## La3FeAl2O9 (space group Cmmm), +1.6% uniaxial strain along [010], other dimensions held
AM05 results
magnetic moment: 0.28 μB per atom

## hexagonal La6InPb2 (space group P-62m)
DFT-LDA results
density of states within about 0.2 eV of the Fermi energy: 1.454 states/eV per atom

## trigonal Sr3Mg2Ag2P4 (space group P-3m1)
PET-MAD-S 1.6 (machine-learned potential) results
mean atomic volume: 23.3 Å^3/atom

## C2Cl6Zn (space group P21/c), at 2 GPa
HSE06+D3 results
mean atomic volume: 22.3 Å^3/atom